First-principles data

Formula; System; Method; Result
hydrogen-terminated silicon (110) with one Si-H bond per top-layer atom; etch step (*Si)(*SiH)2SiH + H(g) → (*SiH)2SiH2 + *Si• (H• breaking the Si-Si back bond), in-plane cell area of 1.25 nm²; r2SCAN+rVV10; change in surface-normal dipole per cell with products adsorbed vs. the pre-reaction surface (outward positive) -0.03 e Å
hydrogen-terminated germanium (110) with one Ge-H bond per top-layer atom; etch step (*Ge)(*GeH)2GeH + HF(g) + H2O(g) → (*Ge)(*GeH)2GeF + H2(g) + H2O(g) (HF replacing H, with H2O as the proton's relay), in-plane cell area of 1.36 nm²; r2SCAN+rVV10; "difference in outward supercell dipole between the transition state and the starting surface (TS minus surface) 0.04 e Å; charge q on the reacting Ge at the TS geometry by Hirshfeld partitioning 0.16 e; charge q on the reacting F at the TS geometry by Hirshfeld partitioning -0.23 e; charge q on the reacting O at the TS geometry by Hirshfeld partitioning -0.16 e; change in perpendicular dipole moment per cell from the starting surface to the end of the step (positive towards the vacuum, any evolved gas removed) -0.17 e Å"